Simulation summary

Calculations on the reaction O-H* + Si(OH)(OtBu)3 → O-Si(OtBu)3* + H2O (Si(OH)(OtBu)3 = tris(tert-butoxy)(hydroxy)silane) on methylated amorphous SiO2 (a model of SiOCH), with 2.8 Si-CH3 and 1.4 OH per nm² (1.45 nm² cell) with rev-vdW-DF2//r2SCAN+rVV10 (remark: r2SCAN+rVV10 missed its lab check on barriers; one patch of a glass that a learned potential made; the slab may have a lower form) yield an activation barrier relative to the adsorbed state of 1.61 eV and a saddle-point energy relative to the isolated reactants of 0.62 eV.
Calculations on the etch step Cl2(g) → Cl (on a further Si) + Cl (on the site's own Si and its neighbour Si), with the surface's Si-Si (the named bond) parted (the first reaction of Cl2 near the Si-Si dimer bond of (*Si)2(*SiH)SiCl) on Si(100) 2×1 with both atoms of every dimer bearing one H (cell area 1.18 nm²) with r2SCAN+rVV10 (remark: this method missed its lab check on barriers; another bond may react more easily) yield an Ea from the adsorbed state of 0.39 eV, a ΔETS (relative to the separated reactants) of 0.12 eV, a reverse activation barrier, Ea,rev of 1.79 eV and an overall activation barrier (maximum energy increase from any state to a subsequent one) of 0.39 eV.
With rev-vdW-DF2//r2SCAN+rVV10, we obtain for the reaction Ru(PhEt)(Et-chd·H)* + H2 → RuH(PhEt)(Et-chd·H)* + H* (with that H on an atom that held the fragment) on amorphous Al₂O₃ surface with OH groups at a density of 7.2 nm⁻², following the adsorption step Ru(PhEt)(Et-chd) + O-H* → O-Ru(PhEt)(Et-chd·H)* (supercell area of 1.11 nm²) (remark: not checked against measurements; a lower path may exist; one patch of a glass that a learned potential made; the adsorbed and transition states count from slightly different forms of the surface; the reference surface relaxed to a lower form; the slab has a lower form; the surface rearranged as it relaxed) an activation barrier relative to the adsorbed state of 0.88 eV.
Calculations on the ligand transfer F* + HCOOH → HCOO* + HF, which hands HCOO to a top Al atom (originally bonded to 5 F) on 5-coordinate surface site on α-AlF₃(011̄2) (cell area 1.92 nm²) with RPBE//r2SCAN+rVV10 (remark: r2SCAN+rVV10 missed its lab check on barriers; a lower path may exist) yield an Ea from the adsorbed state of 1.75 eV, a ΔETS (relative to the separated reactants) of 0.58 eV and an activation energy of the reverse reaction, measured from the adsorbed products of 1.41 eV.